Computed values

[GGA-PBEsol] hexagonal Ti5Si3, silicon-site germanium (GeSi), 8.33% Ge: density of states within about 0.4 eV of the Fermi level = 0.694 states/eV per atom
[GGA-PBE] Pd4GeSi3 (R3), As substituting for Ge, 1 in 4: lattice constant a = 6.863 Å, lattice constant c = 8.836 Å, mean distance from the doped site to its 13 nearest neighbours = 2.867 Å, change in volume per atom = 0.303 %
[PET-MAD-S 1.6+D3(BJ) (machine-learned potential)] SnZnSe2 (R3m), ultrathin sheet, 1 layer: cleavage energy = 0.3 J/m2
[PBE+D3(BJ)] ordered Al0.5In0.5N (R3m), neutral interstitial aluminum (Al(i)), 28-atom cell: calculated widest gap near the Fermi level = 0.812 eV, calculated gap between filled and empty levels = 0.000 eV; vs experiment: Al0.5In0.5N (alloy, wurtzite, P63mc): optical gap = 2.56 eV (film, sputtered on sapphire, degenerate n-type 10^20-10^21 cm-3, Burstein-Moss shifted)
[SevenNet-l3i5 (machine-learned potential)] FeB-type LaSi (Pnma), neutral missing lanthanum atom (VLa), 32-atom cell, Si-rich: defect formation energy = 0.9 eV
[PBE+D4] CuAgCd (Cmcm): calculated band gap = 0.0 eV
[GGA-PBEsol] GaInO3 (R-3), (0001) slab, 9.4 Å film: mean distance to the nearest neighbour = 1.984 Å, distance between the film's outermost nuclei = 7.181 Å, shortest distance between two atoms = 1.906 Å
[PET-OMat-S (machine-learned potential)] Li6Sb2Se3S3 (P1): transverse speed of sound in a polycrystal = 2.274 km/s, elastic Debye temperature = 265.4 K
[rev-vdW-DF2] NiO8Cl2 (R-3), ultrathin sheet, 2 layers: electron affinity = 6.7 eV
[r2SCAN meta-GGA] LiIO3 (P3): calculated widest gap near the Fermi level = 4.196 eV, calculated gap between filled and empty levels = 4.196 eV; vs experiment: LiIO3 (P63): band gap = 4.37 eV (298 K)
[GGA-PBE] Al4N3F3 (C2): lowest optical phonon at the zone centre (negative if imaginary) = 168.0 cm⁻¹
[r²SCAN+D4] MgO (Fm-3m), (110) slab, 10.5 Å film: ionization energy = 4.8 eV; vs experiment: MgO (Fm-3m): ionisation energy = 6.7 eV (MIES)